amorphous mixed oxide of indium, gallium and zinc in the atomic proportions 5:1:6, Zn atom (bonded to 4 O; 3.78 Å from the defect) at an O vacancy (charge +2; the missing O was bonded to 2 In and 1 Ga; nearest metals Ga at 1.8 Å, In at 2.4 Å, In at 2.6 Å, Zn at 3.2 Å and In at 3.5 Å) by HSE06 on r²SCAN geometries (remark: such values missed their lab check; a learned potential made the glass) -> quadrupole coupling C_Q of ⁶⁷Zn -19.8 MHz
reactant complex of the gas-phase ligand exchange NiH(tmeda)Cl + AlH3 → NiH2(tmeda) + AlH2Cl, triplet; tmeda: tetramethylethylenediamine by ωB97X-D3(BJ) -> Al-Cl distance (bond that the reaction forms) 4.25 Å, Al-Cl Mayer bond order (bond that the reaction forms) 0.02
an extra Ar atom in amorphous MoN, in one cell, at the most stable site, with nearby atoms N 2.45, N 2.64, Mo 2.68, N 2.71, Mo 2.72, N 2.79, Mo 3.03, Mo 3.08, Mo 3.14, Mo 3.35, Mo 3.37, Mo 3.42 Å away by r2SCAN (remark: a most stable site has a host atom moved to another place, and a lower one may have been missed; a learned potential made the glass) -> Bader charge of Ar -0.08 e, rough partial volume of Ar 23.2 Å³, largest displacement of a host atom (one of N) 2.04 Å
polar orthorhombic (Pca21) ZrO2 with Ca on 3.12% of the cation sites and W on 3.12% of the cation sites, fully relaxed, one Zr30CaWO64 special quasirandom structure (SQS), single-domain, x_1 along the long axis and x_3 along P, with P referenced to fluorite by LDA (remark: not checked against measurements) -> piezoelectric constant d33 -3.5 pm/V, piezoelectric constant d31 -1.5 pm/V, piezoelectric constant d32 -2.7 pm/V, piezoelectric constant d15 -2.1 pm/V, piezoelectric constant d24 9.3 pm/V, piezoelectric constant d33,f of a clamped film (along c) -5.00 pm/V
α-quartz SiO2 [P3221], Ge on Si's site next to a vacancy of O, net spin 1 μB at charge +1 and 0 μB at charge 0, in a metastable form at charge +1 by HISS (remark: one charge is never the lowest (negative U); such barriers missed their lab check, and real ones can be far lower) -> classical capture barrier from the configuration-coordinate curves (hole capture at charge 0) 0.00 eV, Marcus capture barrier (hole capture at charge 0) 0.03 eV
post-reaction complex of the ligand exchange WH3F3 + BH3 → WH4F2 + BH2F in the gas phase, multiplicity = 1 by PW6B95-D3(BJ)//ωB97X-D3(BJ) (remark: not checked against measurements) -> enthalpy at 298 K relative to the separated reactants -112.5 kJ/mol
glassy MgSiO3, one Ne atom by rev-vdW-DF2 on r²SCAN+rVV10 geometries (remark: not checked against measurements; a learned potential made the glass; in some cells counted from a lower form of the glass) -> barrier to permeation (highest point of the easiest path through the glass, relative to the free gas, median over 5 cells) 1.89 eV, barrier to diffusion (highest point of the easiest path through the glass, relative to the lowest site, median over 5 cells) 1.64 eV
dissociation of adsorbed Hf(NH3)Cl4 into adsorbed Hf(NH3)Cl3 and Cl on the Hf/N-terminated HfN(100) surface by harmonic transition-state theory on optB88-vdW//rev-vdW-DF2 (remark: the same calculation in rev-vdW-DF2 missed its lab check on barriers) -> log10 of the forward rate constant in s⁻¹ (200 °C) 3.0, log10 of the forward rate constant in s⁻¹ (300 °C) 4.6, log10 of the forward rate constant in s⁻¹ (400 °C) 5.8, log10 of the backward rate constant in s⁻¹ (300 °C, per site at unit coverages) 9.7
amorphous In-Ga-Zn oxide (In:Ga:Zn = 1:3:6), Zn atom (neighbours O at 1.84, 1.85 and 1.96 Å; nearest metal Zn at 2.96 Å; 2.01 Å from the defect) at an O vacancy (charge +2; the missing O was bonded to 1 Ga and 3 Zn; nearest metals Zn at 2.0 Å, Zn at 2.0 Å, Ga at 2.2 Å, Zn at 2.8 Å and Ga at 3.0 Å) by HSE06 on r²SCAN geometries (remark: such values missed their lab check; a learned potential made the glass; includes a lasting rearrangement of the glass) -> quadrupole coupling C_Q of ⁶⁷Zn 55.2 MHz, field-gradient asymmetry η 0.56
indium zinc oxide (amorphous, 2 In per 1 Zn), O atom (bonded to 1 In and 2 Zn; 2.92 Å from the defect) at interstitial H (charge +1; as a hydroxyl; nearest metals Zn at 2.5 Å, In at 2.6 Å, In at 2.6 Å, Zn at 2.7 Å and In at 2.8 Å) by HSE06 on r²SCAN geometries (remark: such values missed their lab check; a learned potential made the glass) -> quadrupole coupling C_Q of ¹⁷O 4.09 MHz
CH3CH(CH3)OH(ads) → CH3CH(CH2)OH(ads) + H(ads) on acetylacetonate-covered Ir(111) (3.1 ligands/nm²), 1.61 nm² cell, acac: acetylacetonate by harmonic transition-state theory on RPBE//rev-vdW-DF2 (remark: the layer has a lower arrangement that the search missed; the layer rearranges into a higher form than its reference, and a lower one may exist; the search may have missed a lower arrangement of the layer; may be too fast, as any rise to the separated fragments isn't counted) -> log10 of the reaction probability per collision from the gas (300 °C, if the layer doesn't block it) -30.3
Al atom replacing Mo at the coincident-lattice interface between tetragonal MoSi2(110) and the O-terminated (0001) face of α-quartz SiO2, area per solute 1.59 nm², supercell with 9:7 surface cells, rotation angle 19°, in-plane strains in SiO2 of 4.4% and 4% by RPBE (remark: not checked against measurements; an idealized interface, with no sites tried inside the SiO2; the partner has distorted) -> segregation energy from a substitutional site in bulk MoSi2 (negative if bound) (most stable site) -4.30 eV
Re [P63/mmc], Ge on Re's site by RPBE on r²SCAN geometries (remark: not checked against measurements) -> solution energy (against bulk Ge) 0.66 eV
interstitial C close to the interface of a nitrided SiO2 layer on 4H-SiC(11-20), 0.1 Å into the amorphous SiO2 from interface 2, bonded to 1 H + 1 N + 1 Si at charge +2, bonded to 1 O + 2 Si at charge -2, Fermi level at the VBM of 4H-SiC, against graphite by HISS (remark: one site in one model; includes a wider rearrangement of the stack; its rebonding leaves an atom further out short of a bond; not checked against measurements) -> formation energy (charge -1) 7.65 eV
InGaZnO4 in a low-density amorphous state at 4.75 g/cm³, O atom (neighbours Ga at 1.84 Å (which has 4 O), In at 2.12 Å (5 O), In at 2.12 Å (5 O)), quenched sample no. 5, free of defects, convolved with a 1 eV broadening function, energies calibrated on the observed peak of ZnO by r²SCAN with a full core hole (remark: not checked against measurements; a learned potential made the glass) -> peak cross-section of the O K-edge absorption (1st of 2 peaks) 0.68 Mb, peak cross-section of the O K-edge absorption (2nd of 2 peaks) 1.80 Mb
monoclinic ZrO2, nearest-neighbor Cl_O–O_i pair, charge -2, spin 1/2, on the O site with 3 Zr at a mean 2.09 Å, about C1 symmetry, nucleus: Cl with 4 Zr at 2.46 to 2.79 Å and 6 O at 2.52 to 2.81 Å, part of the defect, 2.48 Å from the atom with the most spin by PBEsol on HSE06 geometries (remark: the isotropic part lacks core polarization; in a test radical the isotropic part was over 25% off the all-electron value) -> isotropic ³⁵Cl hyperfine coupling a -2.22 MHz, axial ³⁵Cl hyperfine coupling b (A∥ = a + 2b) -0.33 MHz
Co [P63/mmc], cleavage through a sheet of Hf on Co sites in the (0001) plane, 4.78 Hf per nm² or 1 per 4 primitive cells of the plane, neutral cell, cut between atomic planes 1.98 Å apart by PBEsol (remark: this method missed its lab check) -> change in the relaxed work of separation per Hf atom (its segregation energy from the crystal to the new surface, negative if it embrittles) -0.87 eV, relative change in the relaxed work of separation (from the pure crystal's) -13.2 %
bare Ru(0001), band of the in-plane vibration of H bonded to three Ru (the lower in wavenumber of 2 such; one mode per cell) at the reacting site after the step OMe* → H2C=O* + H* (earlier: OMe is adsorbed alone), 1.0 nm² cell by r²SCAN+rVV10 (remark: such values missed their lab check in r2SCAN+rVV10; the product may have lower forms) -> harmonic wavenumber 764 cm-1, harmonic wavenumber with D in place of H 540 cm-1
gas-phase reaction Ru(acac)2(CO)2 + C6H5OH → Ru(OC6H5)(acac)(CO)2 + Hacac, second reactant: a molecular model of a phenolic hydroxyl; surface modeled: an oxidised carbon mask, or a resist; Hacac: acetylacetone (enol), acac: acetylacetonate by ωB97M-V//ωB97X-D3(BJ) (remark: not checked against measurements; the new group bends back onto the metal, which a surface may not allow) -> reaction enthalpy at 298 K 113.3 kJ/mol, Gibbs energy of reaction at 100 °C and 1 bar 108.5 kJ/mol, Gibbs energy of reaction at 200 °C and 1 bar 107.3 kJ/mol, Gibbs energy of reaction at 300 °C and 1 bar 106.1 kJ/mol, Gibbs energy of reaction at 400 °C and 1 bar 104.9 kJ/mol
bare (010)-oriented β-Ga2O3 surface, band of the antisymmetric Si-C stretch of CH3 bonded to Si (mixed with the rock of CH3 bonded to Si; one mode per cell) at the reacting site after the step SiMe3(NMe2) → SiMe3* + NMe2*, 1.4 nm² supercell by PBEsol (remark: the product may have lower forms) -> mean length of the stretching bonds 1.872 Å
homogeneous gas-phase protolytic reaction between MoO2(OH)Cl and H2O producing MoO2(OH)2 and HCl by ωB97X-D3(BJ) -> Mo-O distance (new bond in the first product) 1.87 Å, Mo-O Mayer bond order (new bond in the first product) 0.94, Hirshfeld charge on the Mo in the first product 1.02 e, H-Cl distance (new bond in the second product) 1.28 Å, H-Cl Mayer bond order (new bond in the second product) 0.99
an extra O atom in amorphous ZrB2, mean over cells, without zero-point energy by r2SCAN (remark: not checked against measurements; a most stable site has a host atom moved to another place, and a lower one may have been missed; a cell of the glass isn't fully settled; the settled glass's own saddles weren't calculated, which makes the barrier unsure; for H in metallic glasses such barriers are mostly above the measured ones; a learned potential made the glass) -> activation energy of diffusion 2.89 eV
first TS of aqueous H2SO5-mediated Ge-Si bond oxidation in the SiGe model cluster GeH2(OH)-SiH3, 3 further explicit waters, etchant at 1 mol/L, its parts already together, multistep oxidation; at this point: Si-O forms and 2 H transfers by B3LYP-D4/C-PCM -> Ge-Si distance (bond to the leaving group) 2.386 Å, magnitude of the imaginary frequency 560 cm-1
RuSi [Pm-3m], (110)[001] shear with a fixed superimposed hydrostatic pressure of 4 GPa, other stresses relaxed to their hydrostatic values, stress and strain in excess of the hydrostatic preload by r2SCAN (remark: past the first instability in r2SCAN) -> stiffness of the softest long-wavelength acoustic wave (at 14% shear strain) 68.3 GPa, stiffness of the softest long-wavelength acoustic wave (at 24.5% shear strain) 23.7 GPa